Computed values

rev-vdW-DF2 run on SiCl3N(CH3)2 adsorbed on Si-terminated ZrSi2(021) (axes c < a < b) finished: ΔE_ZPE upon adsorption = 0.02 eV, net adsorbate charge (Bader partitioning of the electron density) = -0.03 e, ΔWF on adsorption, 0.92 nm² per adsorbate = -0.46 eV, highest-frequency harmonic mode of the adsorbate = 3030 1/cm
rev-vdW-DF2 run on CH₃NH₂* on Si-terminated C54-TiSi₂(111) finished: ΔE_ZPE upon adsorption = 0.08 eV, net adsorbate charge (Bader partitioning of the electron density) = 0.03 e, ΔWF on adsorption, 1.36 nm² per adsorbate = -0.59 eV, highest-frequency harmonic mode of the adsorbate = 3389 1/cm
rev-vdW-DF2 run on Mo(111) with adsorbed CHCCHCHCCH finished: ΔE_ZPE upon adsorption = -0.03 eV, net adsorbate charge (Bader partitioning of the electron density) = -2.76 e, ΔWF on adsorption, 1.2 nm² per adsorbate = -0.23 eV, highest-frequency harmonic mode of the adsorbate = 3037 1/cm
rev-vdW-DF2 run on AlI adsorbed on the Al/Ni-terminated NiAl(110) surface finished: ΔE_ZPE upon adsorption = 0.04 eV, net adsorbate charge (Bader partitioning of the electron density) = 0.65 e, ΔWF on adsorption, 0.94 nm² per adsorbate = 0.11 eV, highest-frequency harmonic mode of the adsorbate = 438 1/cm
rev-vdW-DF2 run on W(110) with adsorbed SiF₂ finished: ΔE_ZPE upon adsorption = 0.04 eV, net adsorbate charge (Bader partitioning of the electron density) = -0.43 e, ΔWF on adsorption, 1.14 nm² per adsorbate = 0.41 eV, highest-frequency harmonic mode of the adsorbate = 842 1/cm
rev-vdW-DF2 run on Co(tmeda)Cl2 adsorbed on Co/Si-terminated CoSi(100), tmeda: tetramethylethylenediamine finished: ΔE_ZPE upon adsorption = 0.06 eV, net adsorbate charge (Bader partitioning of the electron density) = -0.73 e, ΔWF on adsorption, 1.56 nm² per adsorbate = -0.74 eV, highest-frequency harmonic mode of the adsorbate = 3066 1/cm
rev-vdW-DF2 run on AlH2(Me-amd) adsorbed on Al-terminated RuAl(100), Me-amd: N,N'-dimethylacetamidinate finished: ΔE_ZPE upon adsorption = 0.07 eV, net adsorbate charge (Bader partitioning of the electron density) = -0.50 e, ΔWF on adsorption, 1.07 nm² per adsorbate = -0.83 eV, highest-frequency harmonic mode of the adsorbate = 3064 1/cm
rev-vdW-DF2 run on cyclo[C(CHCH3)CHCHCHCH] adsorbed on Ni(111) finished: ΔE_ZPE upon adsorption = -0.02 eV, net adsorbate charge (Bader partitioning of the electron density) = -0.34 e, ΔWF on adsorption, 0.85 nm² per adsorbate = -1.24 eV, highest-frequency harmonic mode of the adsorbate = 3090 1/cm
rev-vdW-DF2 run on Ru(101̄5) with adsorbed CH₃CH(CH₃)CH(CH₃)CH₃ finished: ΔE_ZPE upon adsorption = -0.05 eV, net adsorbate charge (Bader partitioning of the electron density) = 0.00 e, ΔWF on adsorption, 1.35 nm² per adsorbate = -0.65 eV, highest-frequency harmonic mode of the adsorbate = 3012 1/cm
rev-vdW-DF2 run on SiF₃CH₃ on CsCl-structured RuSi(110), mixed Ru/Si termination finished: ΔE_ZPE upon adsorption = 0.01 eV, net adsorbate charge (Bader partitioning of the electron density) = -0.06 e, ΔWF on adsorption, 0.97 nm² per adsorbate = -0.05 eV, highest-frequency harmonic mode of the adsorbate = 3037 1/cm
rev-vdW-DF2 run on RhF₅ adsorbed on the Al/Rh-terminated RhAl(110) surface finished: ΔE_ZPE upon adsorption = -0.03 eV, net adsorbate charge (Bader partitioning of the electron density) = -2.69 e, ΔWF on adsorption, 1.01 nm² per adsorbate = 1.57 eV, highest-frequency harmonic mode of the adsorbate = 545 1/cm
rev-vdW-DF2 run on Al(CH3)2F adsorbed on Al-terminated Al3Ta(110) finished: ΔE_ZPE upon adsorption = 0.03 eV, net adsorbate charge (Bader partitioning of the electron density) = -0.89 e, ΔWF on adsorption, 1.4 nm² per adsorbate = -0.02 eV, highest-frequency harmonic mode of the adsorbate = 2995 1/cm
rev-vdW-DF2 run on Al(CH₃)₂F adsorbate on Al-terminated γ-TiAl (110) finished: ΔE_ZPE upon adsorption = 0.01 eV, net adsorbate charge (Bader partitioning of the electron density) = -1.00 e, ΔWF on adsorption, 1.37 nm² per adsorbate = 0.03 eV, highest-frequency harmonic mode of the adsorbate = 3008 1/cm
rev-vdW-DF2 run on adsorbed cyclo[CH(CH₂CH₃)CH₂CH₂CH₂CH₂] on the Si-terminated IrSi(011) surface (axes b < a < c) finished: ΔE_ZPE upon adsorption = -0.03 eV, net adsorbate charge (Bader partitioning of the electron density) = -0.03 e, ΔWF on adsorption, 1.57 nm² per adsorbate = -0.25 eV, highest-frequency harmonic mode of the adsorbate = 3001 1/cm
rev-vdW-DF2 run on MoOCl₃/β-Mo₂N(001) (mixed Mo/N termination) finished: ΔE_ZPE upon adsorption = 0.04 eV, net adsorbate charge (Bader partitioning of the electron density) = -1.36 e, ΔWF on adsorption, 1.08 nm² per adsorbate = 0.37 eV, highest-frequency harmonic mode of the adsorbate = 693 1/cm
rev-vdW-DF2 run on Si-terminated NbSi₂(101̄2) with an adsorbed I atom finished: ΔE_ZPE upon adsorption = 0.02 eV, net adsorbate charge (Bader partitioning of the electron density) = -0.40 e, ΔWF on adsorption, 1.53 nm² per adsorbate = -0.15 eV, highest-frequency harmonic mode of the adsorbate = 121 1/cm
rev-vdW-DF2 run on BH₂N(C(CH₃)(NCH₃))(CH₃)(ads) on Co(0001) finished: ΔE_ZPE upon adsorption = 0.01 eV, net adsorbate charge (Bader partitioning of the electron density) = -0.38 e, ΔWF on adsorption, 0.85 nm² per adsorbate = -1.88 eV, highest-frequency harmonic mode of the adsorbate = 3085 1/cm
rev-vdW-DF2 run on surface-bound MoOI₄ on silicon-terminated Mo₃Si(110) finished: ΔE_ZPE upon adsorption = 0.02 eV, net adsorbate charge (Bader partitioning of the electron density) = -1.69 e, ΔWF on adsorption, 1.35 nm² per adsorbate = 0.63 eV, highest-frequency harmonic mode of the adsorbate = 560 1/cm
rev-vdW-DF2 run on Cu(111) with adsorbed CH₂CHOH finished: ΔE_ZPE upon adsorption = 0.03 eV, net adsorbate charge (Bader partitioning of the electron density) = 0.07 e, ΔWF on adsorption, 0.9 nm² per adsorbate = -0.65 eV, highest-frequency harmonic mode of the adsorbate = 3498 1/cm
rev-vdW-DF2 run on MoO2Cl2 adsorbed on Si-terminated tetragonal MoSi2(112) (remark: some starts fell apart, so it may be short-lived) finished: ΔE_ZPE upon adsorption = 0.02 eV, net adsorbate charge (Bader partitioning of the electron density) = -2.06 e, ΔWF on adsorption, 1.24 nm² per adsorbate = 0.63 eV, highest-frequency harmonic mode of the adsorbate = 650 1/cm
rev-vdW-DF2 run on surface-bound CH₃I on aluminum-terminated Al₃Ti(110) finished: ΔE_ZPE upon adsorption = 0.01 eV, net adsorbate charge (Bader partitioning of the electron density) = -0.04 e, ΔWF on adsorption, 1.4 nm² per adsorbate = -0.43 eV, highest-frequency harmonic mode of the adsorbate = 3109 1/cm
rev-vdW-DF2 run on Ir(211) with adsorbed SiH₂F₂ (remark: some starts fell apart, so it may be short-lived) finished: ΔE_ZPE upon adsorption = 0.01 eV, net adsorbate charge (Bader partitioning of the electron density) = -0.03 e, ΔWF on adsorption, 1.09 nm² per adsorbate = 0.17 eV, highest-frequency harmonic mode of the adsorbate = 2196 1/cm
rev-vdW-DF2 run on AlH₂(CH₃) on Al-terminated θ-CuAl₂(001) finished: ΔE_ZPE upon adsorption = 0.08 eV, ΔWF on adsorption, 1.46 nm² per adsorbate = -0.06 eV, highest-frequency harmonic mode of the adsorbate = 3021 1/cm
rev-vdW-DF2 run on CO₂* on the Si-terminated RhSi(011) surface (MnP structure type, axes b < a < c) finished: ΔE_ZPE upon adsorption = 0.01 eV, net adsorbate charge (Bader partitioning of the electron density) = -0.98 e, ΔWF on adsorption, 1.58 nm² per adsorbate = 0.43 eV, highest-frequency harmonic mode of the adsorbate = 1704 1/cm